DFT results

formula & space group & case & theory & result \\
\hline
dibarium trisilicate & P2$_{1}$/c & (102) face & r2SCAN+rVV10 & γ$_{surf}$ 0.9 J/m2 \\
MgZn4Te5 & I-4 & - & r2SCAN+rVV10 & total magnetic moment per atom 0.0 μB/atom \\
Ni$_{3}$Fe$_{4}$ & I4/mmm & double counting: fixed, bands: r2scan, kelvin: 600 & r2SCAN+DMFT at 600 K with a fixed double counting, paramagnetic, with an assumed rate for phonons & DMFT resistivity at 600 K 77 μΩ-cm; DMFT thermopower in the paramagnetic state at 600 K -4 μV/K \\
Ti8ON3 & P2/m & - & r²SCAN & formation energy from the elements -1.6 eV/atom \\
InNb$_{3}$ & Pm$\bar{3}$n & - & r²SCAN & crystal density 8.75 g/cm³; cohesive energy E$_{c}$ 5.48 eV/atom; density of states at the Fermi level 1.616 per eV per atom \\
Au$_{6}$Ca$_{2}$Si$_{3}$ & R$\bar{3}$c & (11$\bar{2}$6) face & r²SCAN & γ$_{surf}$ 0.8 J/m2 \\
AgSrO$_{2}$ & C2/m & - & HSE & formation energy from the elements -1.4 eV/atom \\
MgLa$_{3}$N & Pm$\bar{3}$m & - & GGA-PBEsol & volume per atom 27 A^3/atom \\
hcp Hf & P63/mmc & (10-11) surface & r²SCAN & γ$_{surf}$ 2.0 J/m2 \\
SnVO4 & P-421m & temperature: 300 & r2SCAN+U & four-phonon contribution to the total scattering rate of heat-carrying phonons at 300 K (BTE, r2SCAN+U) 6.6 %; MFP above which phonons contribute half of κ$_{L}$ at 300 K from the Boltzmann transport equation with r²SCAN+U 27.6 nm \\
MoCa$_{3}$O$_{6}$ & R$\bar{3}$ & (21$\bar{3}$4) face & r²SCAN & γ$_{surf}$ 0.9 J/m2 \\
OsGaO$_{4}$ & P2$_{1}$/c & - & r2SCAN with the gap of HSE06, with independent particles & film extinction coefficient at 248 nm 1.31; real part of the film's complex refractive index at 248 nm 2.14 \\